Simulation summary

| crystal | space group | functional | remark | electronic density of states near the Fermi level (within about 0.2 eV) [states/eV per atom] |
|---|---|---|---|---|
| tetragonal Au4Ag4Sn | I4/mmm | r²SCAN+SOC | doubtful | 0.238 |